{"formula": "ordered Mg0.25Zn0.75Se0.5Te0.5", "sg": "P3m1", "case": "-3.6% biaxial strain parallel to (0001), zero out-of-plane strain", "xc": "PBEsol0", "calculated lowest direct bandgap [eV]": 2.284}